First-principles data

Compound & Space group & Case & Functional & Remark & Result \\
\hline
cristobalite-type BPO$_{4}$ & I-4 & Zn at the B position, x_Zn = 20% & DFT-PBEsol & - & net magnetic moment of the simulation cell (spin only) 1 μ_B; largest local magnetic moment (spin contribution) 0.113 μ_B \\
Al$_4$PAs$_3$ & Amm2 & neutral vacant Al site ($\mathrm{Va_{Al}}$) (next to 4 As), supercell of 64 atoms & hybrid DFT (HSE06) & doubtful & net magnetic moment of the simulation cell (spin only) 3 μ_B \\
SrTiO3 & Amm2 & neutral Sr vacancy, 30-atom cell & DFT-PBE & doubtful: the moment doesn't fit the electron count, so bands are partly filled on this k-mesh & net magnetic moment of the simulation cell (spin only) 0.584 μ_B; largest local magnetic moment (spin contribution) 0.045 μ_B \\
Sn$_2$GeS$_2$Se$_4$ & - & As replacing Se ($\mathrm{As_{Se}}$) (site 1 of 4) in a sheet, 12.5% As substitution & hybrid DFT (HSE06) & doubtful & net magnetic moment of the simulation cell (spin only) 0.000 μ_B; largest local magnetic moment (spin contribution) 0.000 μ_B \\
Al$_2$AsSb & P3m1 & neutral Al antisite on the As site ($\mathrm{Al_{As}}$), supercell of 36 atoms & DFT-PBEsol & doubtful: the moment doesn't fit the electron count, so bands are partly filled on this k-mesh & net magnetic moment of the simulation cell (spin only) 1.069 μ_B; largest local magnetic moment (spin contribution) 0.068 μ_B \\
InCrO2Cl2 & Pmm2 & Sn substituting for Cr, 1 in 4 & DFT (LDA) & - & net magnetic moment of the simulation cell (spin only) 8 μ_B; largest local magnetic moment (spin contribution) 2.978 μ_B \\
AlGaN2 & P-4m2 & neutral Al vacancy, 32-atom cell & PBEsol+D3 & doubtful: the cell, or its vacuum, may be too small for this result & net magnetic moment of the simulation cell (spin only) 1 μ_B; largest local magnetic moment (spin contribution) 0.406 μ_B \\
Ge2SiN4 & I-42d & Ga substituting for Ge, 1 in 8 & DFT-PBEsol & - & net magnetic moment of the simulation cell (spin only) 0.999 μ_B; largest local magnetic moment (spin contribution) 0.074 μ_B \\
K2Pb2PSb & P3m1 & Ge substituting for P, 1 in 4 & DFT-PBE & doubtful & net magnetic moment of the simulation cell (spin only) 0.112 μ_B; largest local magnetic moment (spin contribution) 0.027 μ_B \\
K$_2$SnAs$_2$ & C2/c & Bi replacing Sn ($\mathrm{Bi_{Sn}}$), 1 out of 6 & DFT-PBEsol & doubtful: it relaxed to a cell whose proportions differ from the given one's by over 8% & net magnetic moment of the simulation cell (spin only) 1.001 μ_B; largest local magnetic moment (spin contribution) 0.086 μ_B \\
MnCr$_2$O$_4$ & F-43m & neutral vacant Mn site ($\mathrm{Va_{Mn}}$) (site 2 of 2), supercell of 28 atoms & DFT-PBEsol & - & net magnetic moment of the simulation cell (spin only) 27 μ_B; largest local magnetic moment (spin contribution) 3.755 μ_B \\
LaYAl$_2$O$_6$ & Imm2 & neutral vacant Y site ($\mathrm{Va_{Y}}$), supercell of 40 atoms & DFT (r2SCAN) & - & net magnetic moment of the simulation cell (spin only) 3 μ_B; largest local magnetic moment (spin contribution) 0.410 μ_B \\